First-principles data

## AlB2-type YSi₂, beryllium replacing silicon, 1 out of 16
HSE06 results
density of states N(E) averaged over approximately EF ± 0.4 eV: 0.448 states/eV per atom

## TiAlCu₃ in #160
r2SCAN results
density of states N(E) averaged over approximately EF ± 0.4 eV: 0.530 states/eV per atom
spin polarization near the Fermi level: 26.88 %
maximum local spin moment: 0.314 μB

## 1T-TaS₂, zinc replacing tantalum, 25% Zn doping
r²SCAN+D3(BJ) results
density of states N(E) averaged over approximately EF ± 0.4 eV: 0.263 states/eV per atom

## TiPtGa in #194, zirconium replacing titanium, 1 out of 12
r2SCAN results
density of states N(E) averaged over approximately EF ± 0.4 eV: 0.618 states/eV per atom

## SrMg4Ga2 in Cmmm
r²SCAN-L results
density of states N(E) averaged over approximately EF ± 0.4 eV: 0.406 states/eV per atom

## Ti₅Ge₃O in #193, neutral vacancy on the oxygen sublattice, 36-atom host supercell
r2SCAN results
density of states N(E) averaged over approximately EF ± 0.4 eV: 0.557 states/eV per atom

## Ca₂Co₄Ga₅Ge in #8, closely spaced dopants
LDA results
density of states N(E) averaged over approximately EF ± 0.4 eV: 0.649 states/eV per atom

## Pt₄S₂Se₅Te in #156
GFN1-xTB (tight binding) results
density of states N(E) averaged over approximately EF ± 0.4 eV: 0.302 states/eV per atom